Simulation summary

Crystal & Case & Method & Remark & Result \\
\hline
pyrrolidine adsorbed on bare Cu(111) & molecular adsorption, coverage 1.14 nm⁻² & r2SCAN+rVV10 & - & deformation energy of the surface 0.10 eV; deformation energy of the adsorbate 0.03 eV; interaction energy of the deformed adsorbate and surface -1.37 eV; nonlocal dispersion term of the adsorption energy -0.44 eV \\
AlMe2(OiPr) adsorbed on bare Pt(111) & coverage 0.94 per nm², intact & r2SCAN+rVV10 & partly dissociated, with a bond stretched by over 18% & deformation energy of the surface 0.45 eV; deformation energy of the adsorbate 4.30 eV; interaction energy of the deformed adsorbate and surface -7.79 eV; nonlocal dispersion term of the adsorption energy -0.75 eV \\
CH2 adsorbed on fluorinated monoclinic HfO2(-111), with 18.3 F per nm² & coverage 0.76 per nm², intact & r2SCAN+rVV10 & the surface is metastable, as it has a lower form; a bond of the surface opens & deformation energy of the surface 1.90 eV; deformation energy of the adsorbate 0.27 eV; interaction energy of the deformed adsorbate and surface -4.15 eV; nonlocal dispersion term of the adsorption energy -0.18 eV; zero-point energy change on adsorption 0.28 eV; highest harmonic wavenumber of the adsorbate 3157 cm-1 \\
TMA precursor adsorbed on bare Ta(110) & molecular adsorption, coverage 0.81 nm⁻² & r2SCAN+rVV10 & at best metastable, as a reacted form is lower in r2SCAN+rVV10 & deformation energy of the surface 0.55 eV; deformation energy of the adsorbate 1.65 eV; interaction energy of the deformed adsorbate and surface -4.34 eV; nonlocal dispersion term of the adsorption energy -0.46 eV \\
Hf(OEt)4 adsorbed on bare W(110) & molecular adsorption, coverage 0.67 nm⁻² & r2SCAN+rVV10 & - & deformation energy of the surface 0.58 eV; deformation energy of the adsorbate 3.02 eV; interaction energy of the deformed adsorbate and surface -7.60 eV; nonlocal dispersion term of the adsorption energy -1.26 eV \\
atomic F adsorbed on bare Ir(111) & coverage 0.98 per nm² & r2SCAN+rVV10 & - & deformation energy of the surface 0.06 eV; interaction energy of the deformed adsorbate and surface -3.50 eV; nonlocal dispersion term of the adsorption energy -0.08 eV; zero-point energy change on adsorption 0.05 eV; highest harmonic wavenumber of the adsorbate 519 cm-1 \\
atomic Cl adsorbed on AlN(10-10), with one F on each top Al and one H on each top N & adsorbate density 1.08 nm^-2 & r2SCAN+rVV10 & - & deformation energy of the surface 0.01 eV; interaction energy of the deformed adsorbate and surface -0.36 eV; nonlocal dispersion term of the adsorption energy -0.12 eV; zero-point energy change on adsorption 0.01 eV \\
F$_2$ on 4H-SiC(0001) terminated by one OH group per surface Si atom & molecular adsorption, coverage 1.02 nm⁻² & r2SCAN+rVV10 & an idealized termination; at best metastable, as a reacted form is lower in r2SCAN+rVV10 & deformation energy of the surface 0.01 eV; deformation energy of the adsorbate 0.01 eV; interaction energy of the deformed adsorbate and surface -0.20 eV; nonlocal dispersion term of the adsorption energy -0.07 eV; zero-point energy change on adsorption 0.01 eV; highest harmonic wavenumber of the adsorbate 877 cm-1 \\
HNMe2 adsorbed on β-Si3N4(0001) with 6.0 OH and 6.0 NH per nm² & molecular adsorption, coverage 0.67 nm⁻² & r2SCAN+rVV10 & the surface is metastable, as it has a lower form & deformation energy of the surface 0.44 eV; deformation energy of the adsorbate 0.01 eV; interaction energy of the deformed adsorbate and surface -1.30 eV; nonlocal dispersion term of the adsorption energy -0.20 eV \\
SiMe4 adsorbed on Ru(0001), with a full layer of H in fcc hollows & molecular adsorption, coverage 0.99 nm⁻² & r2SCAN+rVV10 & - & deformation energy of the surface 0.00 eV; deformation energy of the adsorbate 0.00 eV; interaction energy of the deformed adsorbate and surface -0.40 eV; nonlocal dispersion term of the adsorption energy -0.33 eV \\
AlCl3 on GaN(10-10) with full OH coverage of the top Ga atoms and full H coverage of the top N atoms (one per atom) & non-dissociative adsorption, θ = 1.01 nm⁻² & r2SCAN+rVV10 & at best metastable, as a reacted form is lower in r2SCAN+rVV10 & deformation energy of the surface 0.67 eV; deformation energy of the adsorbate 0.53 eV; interaction energy of the deformed adsorbate and surface -3.63 eV; nonlocal dispersion term of the adsorption energy -0.37 eV; zero-point energy change on adsorption 0.03 eV; highest harmonic wavenumber of the adsorbate 557 cm-1 \\
atomic O adsorbed on clean Ge(100)-p(2×2) with buckled dimers & adsorbate density 0.78 nm^-2 & r2SCAN+rVV10 & a bond of the surface opens & deformation energy of the surface 0.89 eV; interaction energy of the deformed adsorbate and surface -6.23 eV; nonlocal dispersion term of the adsorption energy -0.06 eV; zero-point energy change on adsorption 0.07 eV; highest harmonic wavenumber of the adsorbate 767 cm-1 \\